Calculated properties

PBEsol predicts that Ti4Ge2Ni5Si (space group C2) has a mean distance from Si to its 10 nearest neighbours of 2.609 Å and a mean distance from Ni to its 10 nearest neighbours of 2.595 Å.